Simulation summary

| Formula | Case | Functional | Remark | E$_{B}$ (positive = exothermic binding) from 2 atomic F, same charge 0 on both sides of the reaction [eV] | E$_{bind}$ (positive = bound) referenced to 2 F atoms in vacuum, E$_{F}$ = E$_{V}$ of Si [eV] | E$_{b}$ relative to 2 isolated F atoms (E$_{b}$ > 0 if bound), E$_{F}$ at midgap of Si [eV] | Binding energy w.r.t. 2 gas-phase F atoms (positive when bound), Fermi level at the conduction band edge of Si [eV] |
|---|---|---|---|---|---|---|---|
| O vacancy with added 2 F near the interface of SiO2 on Si(001) (model 2) | 0.8 Å into the Si from interface 1 | DFT-r2SCAN | one site in one model; not checked against measurements | 9.24 | 9.24 | 9.24 | 9.24 |